Computed values

With GGA-PBEsol, we obtain for InGaAl2O6 in R32 (R32 order with 100% unlike pairs) a mean electron mass of 0.28 electron masses. Calculations on Pb2SSe in Amm2 with LDA (remark: doubtful) yield a mean electron mass of 0.15 electron masses. Calculations on Al2Sc2GaYN6 in C2 (P = 6 GPa) with GGA-PBEsol (remark: doubtful) yield a mean electron mass of 0.39 electron masses. Calculations on Ga3In3S2Se4 in Cm with LDA yield a mean electron mass of 0.09 electron masses. Calculations on Sn4ZnMgO10 in Amm2 (+2% equibiaxial strain in (001)) with GGA-PBEsol yield a mean electron mass of 0.24 electron masses. With GLLB-SC, we obtain for PI3 in R-3 (P = 4 GPa) a mean electron mass of 0.39 electron masses. Calculations on Lu2YLaO6 in Pm (uniaxial strain ε = +1% along [100]) with revPBE yield a mean electron mass of 0.62 electron masses. Calculations on Na2S in P6_3/mmc with WC yield a mean electron mass of 0.23 electron masses.